When Li2Mn3SbO8 (C2/m) is calculated with r2SCAN+U, the density is 4.63 g/cm³.
When CrMoO₄ (Cm) is calculated with r2SCAN+U, the density is 5.54 g/cm³ and the energy above competing phases is 5 meV/atom.
We ran r2SCAN+U+rVV10 on F₄MnTl (P1̄) and found that its density is 6.45 g/cm³ and its energy above competing phases is 61 meV/atom.
When Ag₂PtCl₆ (silver hexachloroplatinate) (Fm3̄m) is calculated with r2SCAN+rVV10, the density is 5.16 g/cm³, the energy above competing phases is 161 meV/atom and the cohesive energy is 2.82 eV/atom.
When SrCu5Ge3 (Cmcm) is calculated with r2SCAN, the density is 7.01 g/cm³, the energy above competing phases is 42 meV/atom, the cohesive energy is 3.85 eV/atom and the states at Fermi level is 0.38 per eV per atom.
When KLuTe₂ (P6₃/mmc) is calculated with r2SCAN+rVV10, the density is 5.76 g/cm³, the energy above competing phases is 8 meV/atom and the cohesive energy is 4.20 eV/atom.
We ran LDA on ZrCl (zirconium monochloride) (P3̄m1) and found that its density is 5.04 g/cm³ and its states at Fermi level is 0.68 per eV per atom.
We ran r2SCAN on AlLaSi (I4₁md) and found that its density is 4.67 g/cm³, its energy above competing phases is -56 meV/atom, its cohesive energy is 4.81 eV/atom and its states at Fermi level is 0.11 per eV per atom.
Measurements on KPdF3 (orthorhombic, GdFeO3 type, Pnma) find a density of 4.4 g/cm³ (calculated from X-ray cell). We ran r2SCAN on KPdF3 (Pm-3m) and found that its density is 4.34 g/cm³, its energy above competing phases is -20 meV/atom and its cohesive energy is 3.64 eV/atom.
When A-site-ordered perovskite Al₄Mn₃O₁₂Y is calculated with r2SCAN+U, the density is 4.98 g/cm³ and the energy above competing phases is 2 meV/atom.
When Fe₄NaS₄ (Cmmm) is calculated with LDA, the density is 4.31 g/cm³ and the states at Fermi level is 0.38 per eV per atom.
As measured, TaBe3 (R-3m) has a density of 8.345 g/cm³ (X-ray density). When TaBe3 (R-3m) is calculated with PBE, the density is 8.27 g/cm³, the energy above competing phases is -49 meV/atom, the cohesive energy is 5.07 eV/atom and the states at Fermi level is 0.26 per eV per atom.